DFT results

monoclinic ordered BiTa0.5Nb0.5O4 in Pm, uniaxial strain ε = +1.5% along [100] by PET-OMAD-S (machine-learned potential) -> average volume per atom 14.1 Å³ per atom
trigonal ordered Sc0.5Al0.5N in P3m1 by r²SCAN (remark: doubtful: it includes the strain energy of another functional's geometry) -> heat of formation -1.65 eV/atom
tetragonal ordered Mo0.5W0.5O3 in P4mm, uniaxial strain ε = -1.5% along [100] by PBE -> ΔE vs. the undeformed cell 2.134 meV/atom, uniaxial stress (tension positive) -3.101 GPa
trigonal VSeTe in P-3m1, P-3m1 ordered phase, 25% dissimilar pairs by LDA -> density of electronic states g(E) within roughly 0.4 eV on either side of the Fermi level 0.602 states/eV per atom, near-E_F spin polarization -17.18 %, maximum atom-resolved spin moment 0.968 Bohr magnetons, energy difference ΔE with respect to the P-6m2 arrangement having 30% dissimilar-atom pairs -21.63 meV/atom
orthorhombic ZrNiSi2 in Pmn21, (001)-plane biaxial strain: -1% by PBEsol -> density of electronic states g(E) within roughly 0.2 eV on either side of the Fermi level 0.297 states/eV per atom, ΔE vs. the undeformed cell 2.818 meV/atom, mean biaxial stress (tension positive) -3.101 GPa
rhombohedral ZrTa3C4 in R-3m by PBEsol -> mass density 12.50 g/cm³, average nearest-neighbor distance 2.233 Å, unit cell dimension a 3.174 Å, cell parameter along the c axis 31.16 Å, mean bond length between the Ta site and its 6 nearest neighbours 2.227 Å
rhombohedral graphite (carbon) in R-3m by rev-vdW-DF2 (remark: without LO-TO splitting) -> highest phonon wavenumber at q = 0 (without LO–TO splitting) 1556 cm^-1; vs experiment: C (diamond, Fd-3m): highest zone-centre phonon 1332 cm⁻¹ (single crystal, Raman)
trigonal ordered Ga0.5Al0.5P in P3m1, at p = 1.5 GPa by GFN1-xTB (tight binding) (remark: without LO-TO splitting) -> highest phonon wavenumber at q = 0 (without LO–TO splitting) 386 cm^-1
trigonal ordered AlP0.5As0.5 in P3m1, uniaxial strain ε = +2% along [0001] by LDA -> unit cell dimension a 3.895 Å, cell parameter along the c axis 19.54 Å, mass density 3.102 g/cm³, average nearest-neighbor distance 2.395 Å, d_min(P–first shell) 2.378 Å, first-shell P bond distance (max.) 2.383 Å
rhombohedral ordered SnS0.5Se0.5 in R-3m by PBEsol -> unit cell dimension a 4.137 Å, cell parameter along the c axis 20.23 Å, mass density 5.791 g/cm³, average nearest-neighbor distance 2.903 Å
ordered In0.75Ga0.25Se0.75S0.25, free-standing 2D crystal, +2.4% in-plane biaxial strain by PBE -> reciprocal of the direction-averaged inverse hole effective mass 2.683 m0
h-MgO in P63/mmc, -1.6% biaxial strain in the (11-20) plane by HSE06@PBE -> theoretical E_g^dir 4.973 eV; vs experiment: unstrained MgO (rock salt, Fm-3m): band gap 7.7 eV
orthorhombic YNbCoAu in Amm2, at p = 6 GPa by PBEsol -> average volume per atom 17.5 Å³ per atom
rhombohedral Zr5CN4 in R-3m by PET-OMat-S (machine-learned potential) -> compression modulus 232 GPa
orthorhombic titanium monosilicide (TiSi) in Cmmm, (001)-plane biaxial strain: +3% by PBE -> unit cell dimension a 3.764 Å, b 4.314 Å, cell parameter along the c axis 3.719 Å, mass density 4.178 g/cm³, average nearest-neighbor distance 2.645 Å, d_min(Si–first shell) 2.645 Å; vs experiment: unstrained TiSi (orthorhombic, Pnma): density 4.34 g/cm³ (printed as specific gravity)
orthorhombic Ta2AlNi in Pmm2, at p = 8 GPa by SevenNet-l3i5 (machine-learned potential) -> average volume per atom 15.1 Å³ per atom